| formula | space group | system | theory | remark | result |
|---|---|---|---|---|---|
| bilayer of GaSe-type Ga2SSe (S-Ga-Ga-Se from the bottom) on GaSe in AbbA BccB stacking | - | bottom-up stacking notation, uppercase anions, strained into a commensurate 1×1 cell | rev-vdW-DF2 | not checked against measurements; sensitive to the choice of valence shells | interlayer spacing between the facing atomic planes 3.151 Å |
| Ni-on-Ru substitutional defect at a CsCl-type RuAl Σ5 (210)[001] symmetric tilt CSL boundary | - | boundary loaded with 2.51 solute atoms per nm² | r²SCAN + Landauer transport | this method missed its lab check on pure metals' clean boundaries; the solute hardly binds there; the solute's site lies off the boundary plane; may not be converged | specific resistance added to the clean boundary's 0.37 fΩ m²; specific resistance 2.18 fΩ m²; mean electron reflection probability 74.4 %; Landauer conductance per area 0.3418 ×10¹⁵ S/m² |
| bare Al(111) surface | - | F atom (in F4Mo; bonded to Mo, and to Al of the surface; one of 3 alike) of reacted MoF6 (split into F4Mo (on Al) and 2 × F (on Al)), coverage 0.91 × 10¹⁴ cm⁻² | r²SCAN ΔSCF on r²SCAN+rVV10 geometries | not checked against measurements; other products may be lower | core-level F 1s binding-energy shift (relative to F bonded to Mo in gaseous MoF6, after adding the adsorbate-free surface's work function) -3.95 eV; initial-state part of the F 1s shift (relative to F bonded to Mo in gaseous MoF6, after adding the adsorbate-free surface's work function) -1.53 eV; final-state (screening) part of the F 1s shift (relative to F bonded to Mo in gaseous MoF6, after adding the adsorbate-free surface's work function) -2.42 eV |
| hexagonal lanthanum oxide | P-3m1, trigonal | Bi_La, charge +1, spin 1/2, about C3v symmetry, nucleus: La with 7 O at 2.35 to 2.74 Å, 3.58 Å from the atom with the most spin, mean of 3 alike | DD-PBE0 on HSE06 geometries | this charge is never the stable one | net spin on the atom (in its Voronoi cell) -0.003 electrons |
| H interstitial near the SiO2–Si(111) interface | - | 5.2 Å deep in the amorphous SiO2 measured from interface #1, number of H bonds 1 for charge +1 e and 1 for charge -1 e | HSE06 | one site in one model; its rebonding leaves an atom further out short of a bond; the defect moves or rebonds away from this site; this method missed its lab check | mass-weighted displacement ΔQ between the charge states (+1/0) 2.2 amu^½ Å |
| shorted metal-ferroelectric-metal structure of Pca2_1 Hf0.5Zr0.5O2(001) with O-terminated RuO2(100) as top and bottom electrodes | - | 8 cation planes thick, ordered alloy, rutile RuO2 strained to fit the film, abrupt single-domain model, polarization counted from cubic fluorite, with 1/2 H added for each outermost cation at its top interface, polarized toward the top interface | PBEsol on r²SCAN+rVV10 geometries | not checked against measurements; an electrode reconstructed; sensitive to spin; sensitive to spin in the reference capacitor; the reference film became distorted at an interface | shift of the top interface's electron barrier from the stoichiometric interface's 0.11 eV |
| the reaction HfH(NH2)CpCl2* → Hf(NH2)CpCl2* + H* on Hf/N-terminated HfN(100) | - | - | RPBE//rev-vdW-DF2 | this method puts whole depositions too far uphill | reaction energy (each species adsorbed separately) 0.50 eV |
| Al8SbAs7 | F-43m, cubic | Te_Sb, alloy with an ordered atomic arrangement | DD-RSH-CAM | this method missed its lab check | highest stable charge 1 e; lowest stable charge 0.00 e |